DFT results

formula  system  method  radial distance R of the 6 nearest N atoms from Na [Å]
β-Si₃N₄  sodium at an interstitial site (Naᵢ), charge +1  PBEsol  2.49